Within PBE, a (001)-oriented surface of rocksalt lead sulphide (12.0 Å thick) is found to have a nearest-neighbor distance averaged over all atoms of 2.745 Å, a film thickness (nucleus to nucleus) of 8.943 Å and a minimum interatomic distance of 2.739 Å.

V_{Se}^0 (site 1 of 3) in Mg4TeSe3 (R3m, #160) (biaxially strained by -3% in the (0001) plane (ordered-cell indices), supercell of 32 atoms, chemical potentials of the pure elements) was studied in r2SCAN (remark: doubtful: it includes the strain energy of another functional's geometry), where its defect formation enthalpy ΔHf equals 4.7 eV.

As measured, bulk Si3N4 (amorphous) has a band gap of 5.0 eV (stoichiometric). The (0001) surface of beta-Si3N4 (P63/m) (5.9 Å film) was studied in HSE06, where its computed VBM–CBM gap equals 3.6 eV.

Within r2SCAN, a neutral B vacancy in YRu3B2 (P6/mmm) (36-atom cell, from the pure elements) is found to have a defect formation enthalpy ΔHf of 2.3 eV.